Within r2SCAN+rVV10 with HSE06 band edges, the point defect Pb_Al in ordered Ga0.5Al0.5Sb (space group P-4m2) (chemically ordered alloy, growth conditions giving the lowest formation energy, Δμ(Pb) = -0.07 eV, Δμ(Al) = -0.48 eV with respect to elemental Pb and Al) (remark: not checked against measurements) is found to have a formation energy in the +1 charge state with the Fermi level at the valence band maximum of 0.23 eV, a formation energy in the 0 charge state with the Fermi level at the valence band maximum of 1.18 eV, a formation energy in the -1 charge state with the Fermi level at the valence band maximum of 2.46 eV and a formation energy with the Fermi level at midgap of 0.77 eV.
Within HSE06, the point defect Cu_Al in ordered In0.5Al0.5P (space group P-4m2) (chemical potentials referenced to the elemental phases) (remark: not converged with the cell's size; not checked against measurements) is found to have a formation energy in the 0 charge state with the Fermi level at the valence band maximum of 3.25 eV.
Pb on Hf's site in 1T-HfS2 (space group P-3m1) (in the growth that favours it most, with chemical potentials relative to the elements of -1.27 eV for Pb and -5.1 eV for Hf) was studied in r2SCAN+rVV10 with HSE06 band edges (remark: not checked against measurements), where its formation energy in the -1 charge state with the Fermi level at the valence band maximum equals 2.73 eV, its formation energy in the -2 charge state with the Fermi level at the valence band maximum equals 3.64 eV and its formation energy with the Fermi level at midgap equals 1.78 eV.
Within r2SCAN with HSE06 band edges, H on S's site in Zn4SeS3 (space group P-43m) (an ordered alloy, in the growth that favours it most, with chemical potentials relative to the elements of -0.71 eV for H and -1.97 eV for S) (remark: not checked against measurements) is found to have a formation energy in the +1 charge state with the Fermi level at the valence band maximum of 0.35 eV, a formation energy in the -1 charge state with the Fermi level at the valence band maximum of 4.64 eV, a formation energy in the -2 charge state with the Fermi level at the valence band maximum of 8.57 eV and a formation energy with the Fermi level at midgap of 1.87 eV.
The point defect Au_i in ZrSiO4 (zirconium orthosilicate) (space group I4_1/amd) (growth conditions chosen to minimise the dopant's formation energy, Au chemical potential 0 eV referenced to the element) was studied in r2SCAN with HSE06 band edges (remark: a lower state may be missing; an unsure finite-size correction; not checked against measurements), where its formation energy in the +4 charge state with the Fermi level at the valence band maximum equals 0.22 eV and its formation energy in the +3 charge state with the Fermi level at the valence band maximum equals 0.36 eV.